Simulation summary

## ordered TaW1.5Mo1.5 in Pmm2, no. 25, Ti-for-Mo substitution (next to 4 Mo, 2 Ta and 2 W), 1 of 12 replaced
HSE results
energy of substitution: 0.1 eV